Simulation summary

At the r2SCAN level, monoclinic Sr2Ca3N6 [#12] shows a formation energy of -0.68 eV per atom. According to r2SCAN, monoclinic TlCuCoS2 [#9] has a formation energy of -0.36 eV per atom. According to r2SCAN, Ag2PdBr6 [P-31c] has a magnetic moment of 0.00 μB per atom. At the r2SCAN+U level, LiCaFeF6 [P-31c] (remark: the magnetic order is undecided) shows a magnetic moment of 0.00 μB per atom. According to r2SCAN+rVV10, tetragonal HgO [#91] has a magnetic moment of 0.00 μB per atom. According to r2SCAN, cubic TiRuTe [#216] has a shear modulus of 59 GPa and a Young's modulus of 159 GPa. According to HSE06, monoclinic LiAgAl2S4 [#7] has a theoretical band gap of 4.09 eV. At the r2SCAN+rVV10 level, tetragonal Sr2IrH5 [#107] shows a volume of 13.7 Å³ per atom. At the r2SCAN level, tetragonal BaCr2OS2 [#123] shows a volume of 18.3 Å³ per atom. According to r2SCAN, Lu2Ru2Rh15 [R-3m] has a magnetic moment of 0.00 μB per atom. At the r2SCAN+U level, orthorhombic KVF3 [#36] shows a density of 3.33 g/cm³. According to r2SCAN, tetragonal La4Si2Bi [#122] (substrate: Si(001)) has a strain at the best simple match to Si(001) of 12.0 %, a strain at the best match to Si(001) that keeps its symmetry of 19.3 %, a strain at the best simple match to Si(001) that keeps its symmetry of 19.3 % and a smallest cell that fits Si(001) within 2% of 222 Å². According to r2SCAN+rVV10, monoclinic CuFe3O5 [#12] has a density of 5.19 g/cm³, an energy above competing phases of 64 meV/atom and a cohesive energy of 5.15 eV/atom. According to PBEsol+DMFT at 600 K, Li2CrCl4 [C2/m] has a magnetic ions' share of the states at the poorer edge of the gap by DMFT, taken as 0 if there is no gap or a wide band sets it of 76 % and a mean lasting moment of the Cr atoms by DMFT of 3.9 μB. According to r2SCAN, KMnCl2F2 [C2/m] has a largest atomic moment of 3.15 μB, a magnetisation of 0.00 T and a lead of parallel spins over the best other order of -5 meV per magnetic atom. At the r2SCAN level, hexagonal Hf2Re3Rh [#194] shows a formation energy of -0.50 eV per atom.